First-principles data

r²SCAN predicts that Pr6Pd13Cd4 (space group Im-3m) has a plasma frequency ωp of 2.81 eV, an rms electron group velocity at EF of 4.63 ×10⁵ m/s and a ρλ of 29.8 ×10⁻¹⁶ Ω m².
r2SCAN+U predicts that Sr2CoRhO5 (space group Cmc21) has an average Bader volume of Sr of 15.4 Å³, an average Bader volume of Co of 9.1 Å³, an average Bader volume of Rh of 12.6 Å³ and an average Bader volume of O of 12.6 Å³.
r²SCAN predicts that EuAg2Zn3 (space group P6/mmm) has a reflectance at a wavelength of 450 nm of 57 %, a reflectance at a wavelength of 550 nm of 66 %, a reflectance at a wavelength of 633 nm of 69 % and a reflectance at a wavelength of 650 nm of 70 %.
r²SCAN gives La6YMg2 (space group Fmmm) a plasma frequency ωp of 2.54 eV, an rms electron group velocity at EF of 2.59 ×10⁵ m/s, a ρλ of 21.5 ×10⁻¹⁶ Ω m², a ħω_p,min of 2.48 eV, a maximum plasma frequency of 2.60 eV and a ρ0λ along the best axis of 20.2 ×10⁻¹⁶ Ω m².